Calculated properties

Calculations on In3AlN4 (P-43m) with vdW-DF yield an average volume per atom of 15.2 Å³ per atom.